{"formula": "Cu3K2CsAs2", "sg": "#166", "case": "at p = 2 GPa", "xc": "GGA-PBEsol", "lowest optical phonon at the zone centre (negative if imaginary) [cm⁻¹]": 64.22}
{"formula": "In2GeBi2", "sg": "C2/m", "xc": "GGA-PBEsol", "lowest optical phonon at the zone centre (negative if imaginary) [cm⁻¹]": 22.17}
{"formula": "SnCr2NiO6", "sg": "#146", "xc": "HSE", "lowest optical phonon at the zone centre (negative if imaginary) [cm⁻¹]": 188.7}
{"formula": "Zr2GeSiO8", "sg": "#82", "xc": "GGA-PBEsol", "lowest optical phonon at the zone centre (negative if imaginary) [cm⁻¹]": 157.7, "mean lattice thermal conductivity at 300 K [W/(m K)]": 10.64, "lattice thermal conductivity across the c axis at 300 K [W/(m K)]": 11.87, "lattice thermal conductivity along the c axis at 300 K [W/(m K)]": 8.186, "mean lattice thermal conductivity at 300 K with a single isotope of each element [W/(m K)]": 10.79}